First-principles data

compound, system, method, remark, ¹⁷O quadrupolar coupling constant C_Q [MHz]
"InGaZnO4 (amorphous, quench rate = 270 K/ps)", "O atom (bonded to 2 In and 2 Ga at 1.89 to 2.23 Å), quenched structure 3, no defects", HSE06 on r2SCAN geometries, such values missed their lab check; a learned potential made the glass, -2.06